| formula | space group | system | theory | result |
|---|---|---|---|---|
| CdHg₃Zn₃Te₇ | R3m | -1.2% biaxial strain in the (0001) plane | Stillinger-Weber (force field) | volume 30.9 Å³/atom |
| AgCuBi₂O₂S₂ | P4̄m2 | - | WC | calculated band gap 0.41 eV |